reaction Ir(C2H4)2(acac)* → Ir(C2H4)2* + acac* on Ir(211) precovered with 7.7 NH per nm², 1.82 nm² cell, acac: acetylacetonate
functional: harmonic transition-state theory on optB88-vdW//rev-vdW-DF2
remark: the same calculation in rev-vdW-DF2 missed its lab check on clean surfaces' barriers; the barrier may be far too high, as the path may not begin at the reactant's lowest pose; DFT didn't follow the whole path; may be too fast, as any rise to the separated fragments isn't counted
log10 k_fwd (s⁻¹) at 200 °C: -1.4
log10 k_fwd (s⁻¹) at 300 °C: 0.8
log10 k_fwd (s⁻¹) at 400 °C: 2.3
log10 γ (reaction probability per gas-phase collision with the surface, no blocking by the layer, 300 °C): -3.6

the reaction Rh(acac)(cod)* + O* → Rh(cod)* + CH3C(O)2CHC(CH3)O* on Rh(111) precovered with 5.1 O per nm², 1.57 nm² cell, acac: acetylacetonate, cod: 1,5-cyclooctadiene
functional: harmonic transition-state theory on r²SCAN+rVV10//rev-vdW-DF2
remark: the same calculation in rev-vdW-DF2 missed its lab check on clean surfaces' barriers; the barrier may be far too high, as the path may not begin at the reactant's lowest pose; the barrier may be too low, as DFT didn't follow the whole path; DFT didn't follow the whole path; the slab's lower magnetic state isn't used; may be too fast, as any rise to the separated fragments isn't counted
log10 k_fwd (s⁻¹ per site, unit coverages) at 200 °C: -5.5
log10 k_fwd (s⁻¹ per site, unit coverages) at 300 °C: -2.3
log10 k_fwd (s⁻¹ per site, unit coverages) at 400 °C: 0.0

the reaction CH3OH* → CH3* + OH* on Mo(321) precovered with 1.2 C6H6 per nm², 1.67 nm² cell
functional: harmonic transition-state theory on rev-vdW-DF2
remark: this method missed its lab check on clean surfaces' barriers
log10 k_fwd (s⁻¹) at 200 °C: 6.4
log10 k_fwd (s⁻¹) at 300 °C: 7.7
log10 k_fwd (s⁻¹) at 400 °C: 8.7
lg(k_rev/s⁻¹) at 300 °C, site-normalised, unit coverages: -12.7

HCOOH* dissociation to COOH* + H* on CO/Ru(0001) with 5.9 CO species/nm², 1.02 nm² cell
functional: harmonic transition-state theory on optB88-vdW//rev-vdW-DF2
remark: the same calculation in rev-vdW-DF2 missed its lab check on clean surfaces' barriers; the barrier may be too high, as the path starts above the reactants' lowest state
log10 k_fwd (s⁻¹) at 200 °C: 8.6
log10 k_fwd (s⁻¹) at 300 °C: 9.4
log10 k_fwd (s⁻¹) at 400 °C: 9.9
lg(k_rev/s⁻¹) at 300 °C, site-normalised, unit coverages: 3.9

Al(Me-amd)(CH3)2(ads) → Al(CH3)2(ads) + Me-amd(ads) on RuAl(110) (Al/Ru-terminated), Me-amd: N,N'-dimethylacetamidinate
functional: harmonic transition-state theory on rev-vdW-DF2
remark: this method missed its lab check on barriers; further bonds break past the saddle
log10 k_fwd (s⁻¹) at 200 °C: 11.9
log10 k_fwd (s⁻¹) at 300 °C: 12.1
log10 k_fwd (s⁻¹) at 400 °C: 12.2
lg(k_rev/s⁻¹) at 300 °C, site-normalised, unit coverages: 8.8
log10 γ at 300 °C, γ = reaction probability per gas-surface collision: 0.0

SiH3SiH2(ads) → SiH3(ads) + SiH2(ads) on Mo3Si(110) (Si termination, O precoverage 5.9 nm⁻²), 1.35 nm² cell
functional: harmonic transition-state theory on RPBE//rev-vdW-DF2
remark: the layer rearranges into a higher form than its reference, and a lower one may exist; an adsorbate has partly split
log10 k_fwd (s⁻¹) at 200 °C: 8.7
log10 k_fwd (s⁻¹) at 300 °C: 9.4
log10 k_fwd (s⁻¹) at 400 °C: 10.0

reaction cyclo[CCCHCHCH]* → CHCHCCCH* on Co/Si-terminated CoSi2(110)
functional: harmonic transition-state theory on r²SCAN+rVV10//rev-vdW-DF2
remark: the same calculation in rev-vdW-DF2 missed its lab check on barriers; the surface itself rearranges; the barrier may be far too high, as the path may not begin at the reactant's lowest pose
log10 k_fwd (s⁻¹) at 200 °C: -4.6
log10 k_fwd (s⁻¹) at 300 °C: -1.4
log10 k_fwd (s⁻¹) at 400 °C: 0.9
decadic logarithm of the backward rate coefficient in s⁻¹ at 300 °C: 3.4

the reaction CO* → C* + O* on Al-terminated NiAl(100)
functional: harmonic transition-state theory on rev-vdW-DF2
remark: this method missed its lab check on barriers
log10 k_fwd (s⁻¹) at 200 °C: 8.3
log10 k_fwd (s⁻¹) at 300 °C: 9.1
log10 k_fwd (s⁻¹) at 400 °C: 9.7
lg(k_rev/s⁻¹) at 300 °C, site-normalised, unit coverages: -6.1
log10 γ at 300 °C, γ = reaction probability per gas-surface collision: 0.0